Q: What does PBEsol give for ordered AlAs₀.₇₅Sb₀.₂₅ [#160] (+1.2% biaxial strain in the (10-10) plane)?
A: The effective mass of electrons is 0.33 m_0.

Task: estimate the PBE result for ScCu intermetallic [#221] (on the lattice of ScAg).
Answer: bulk modulus K 42 GPa

Task: estimate the PBE result for ordered Hg₀.₅Zn₀.₅Se₀.₅Te₀.₅ [#156] (on the lattice of CdZnSeTe).
Answer: average nearest-neighbor distance 2.576 Å and average Hg-site bond length (4 nearest neighbors) 2.734 Å

Task: estimate the PBE result for Mn₃Cu₃AsSb₂ [#156] (remark: doubtful: it includes the strain energy of another functional's geometry).
Answer: formation energy 0.11 eV per atom

Q: What does PBE give for the lanthanum iron nickel germanide LaFeNi₈Ge₄ [#42]?
A: The formation energy is -0.38 eV per atom.

Task: estimate the PBE result for Ni₃PSn₂Cl [#160] (-2% uniaxial strain along [11-20]).
Answer: V/N 16.8 A^3/atom

Task: estimate the PET-OMAD-S (machine-learned potential) result for PdCoSi4 [P4/mmm] (remark: without LO-TO splitting).
Answer: maximum zone-center phonon frequency (no LO-TO splitting) 382 cm-1

Task: estimate the MACE-MPA-0 (machine-learned potential) result for Nb₆CN₂ [#164].
Answer: frequency of the lowest Γ-point optical mode (negative values denote imaginary frequencies) 39.04 cm-1

Task: estimate the r²SCAN result for Fe₂PdPt₃Ni₂ intermetallic [#65].
Answer: net magnetic moment μ 1.26 μB per atom

Q: What does MACE-MPA-0 (machine-learned potential) give for ordered Sn₀.₅Ge₀.₅Se₀.₅Te₀.₅ [#160] (+1% uniaxial strain along [0001])?
A: The frequency of the lowest Γ-point optical mode (negative values denote imaginary frequencies) is 57.14 cm-1.

Q: What does HSEsol give for HfZr2SiO8 [Pmm2]?
A: The theoretical direct gap Eg,dir is 3.024 eV.

Task: estimate the r²SCAN result for ordered Ni₃Ge₀.₅Si₀.₅ [#123] (remark: doubtful).
Answer: near-Fermi-level density of states (DOS, window half-width ≈ 0.2 eV) 0.468 states/eV per atom